1. outward diffusion of H at the Si-terminated CoSi2(111) surface, the most weakly bound atom of an adsorbed layer of 10.1 H atoms/nm² (5 per cell), with the others left on the surface, from its most stable site up to 2.58 Å deep to that on the surface, no tunneling: rev-vdW-DF2 + harmonic transition-state theory (remark: not checked against measurements; the thin clean slab is slightly more stable with its upper planes slid; rough, as the saddle is mainly a motion of other atoms; the saddle leads to a state with another adatom moved) log10 k (k in s⁻¹) at 200 °C 8.4, log10 k (k in s⁻¹) at 300 °C 9.3, log10 k (k in s⁻¹) at 400 °C 9.8